According to DFT-HSE06, Ge on Ga's site next to a vacancy of Ga in wurtzite GaN in P63mc (charge 0, spin 1, about C1 symmetry, nucleus: Ga with 4 N at 1.93 to 1.96 Å, 3.33 Å from the atom with the most spin) (remark: the isotropic part lacks core polarization) has a ⁶⁹Ga principal hyperfine coupling constant (smallest in magnitude) of -48.2 MHz, a gallium-69 hyperfine parameter along the principal axis of second-strongest coupling of -49.6 MHz and a principal value of A(⁶⁹Ga) with the greatest magnitude of -50.3 MHz. At the DFT-HSE06 level, the vacancy–vacancy complex (V_Zn–V_Zn) in InGaZnO4 in P2/m, monoclinic (Ga and Zn ordered in rows, charge -1, spin 1/2, about C1 symmetry, nucleus: Ga with 5 O at 1.88 to 2.06 Å, 2.89 Å from the atom with the most spin) (remark: the isotropic part lacks core polarization) shows a ⁶⁹Ga principal hyperfine coupling constant (smallest in magnitude) of -41.6 MHz, a gallium-69 hyperfine parameter along the principal axis of second-strongest coupling of -45.5 MHz and a principal value of A(⁶⁹Ga) with the greatest magnitude of -47.0 MHz. At the DFT-HSE06 level, the titanium–vacancy complex (Ti_Ga–V_Ga) in monoclinic Ga2O3 (charge 0, spin 1, on the Ga site with 4 O at a mean 1.84 Å and the Ga site with 4 O at a mean 1.84 Å, about C2h symmetry, nucleus: Ga with 4 O at 1.83 to 1.86 Å, 4.28 Å from the atom with the most spin, mean of 2 alike) (remark: the isotropic part lacks core polarization) shows a ⁶⁹Ga principal hyperfine coupling constant (smallest in magnitude) of -1.71 MHz, a gallium-69 hyperfine parameter along the principal axis of second-strongest coupling of -2.11 MHz and a principal value of A(⁶⁹Ga) with the greatest magnitude of -2.22 MHz.